Calculated properties

We ran r2SCAN+D3(BJ)-ATM on Mg3Zn3GaAl3O12 in Cm (remark: doubtful: it includes the strain energy of another functional's geometry) and found that its formation energy referenced to the Cm phases of Zn6GaAl3O12 and Mg6GaAl3O12 is -3.467 meV atom⁻¹.